Simulation summary

According to rVV10, FeNb2S6 (Cm) has a formation energy from the elements of -0.98 eV per atom.
At the HSEsol level, a two-dimensional (2D) nanosheet of ZrSeTe (Cm, #8) (1-layer slab) (remark: doubtful: this k-mesh is coarse for a metal) shows an electron affinity χ of 4.91 eV.
According to r2SCAN, the (0 1 0) surface of TiVLiSe<sub>4</sub> (Cm, #8) (d<sub>slab</sub> = 6.9 Å) has an electron affinity χ of 5.03 eV.
At the PBEsol level, a (10-10) film of Be3N2 (about 7 Å thick) shows a lattice parameter a of 2.837 angstrom, a cell parameter along the b axis of 9.710 angstrom, a mean nearest-neighbour distance of 1.651 angstrom and a thickness d from the bottommost to the topmost atom of 6.444 angstrom.
At the r2SCAN level, the (10-10) surface of NiMg (P6<sub>3</sub>/mmc, #194) (d<sub>slab</sub> = 4.3 Å) shows a surface formation energy of 1.53 J/m².
According to PET-MAD-S 1.6 (machine-learned potential), Na<sub>2</sub>CsH<sub>2</sub>F (Immm, #71) (remark: doubtful: it relaxed to a cell whose proportions differ from the given one's by over 8%) has a formation energy from the elements of -1.15 eV per atom.
At the LDA (VWN) level, the (1 1 0) surface of CuAg<sub>4</sub> (P4/mmm, #123) (d<sub>slab</sub> = 8.1 Å) (remark: doubtful) shows a density of electronic states g(E) within roughly 0.2 eV on either side of the Fermi level of 0.272 states/eV per atom.
At the LDA level, a (110) slab of MoTi<sub>2</sub>Mg (~9 Å thick, indexed on the ordered crystal's axes, outermost Mg replaced by Cd) shows a calculated energy gap of 0.00 eV.